Simulation summary

cubic pyrochlore calcium pyrotantalate, uniaxial [110] strain of -0.5%; DD-RSH-CAM; computed minimum vertical band gap: 4.554 eV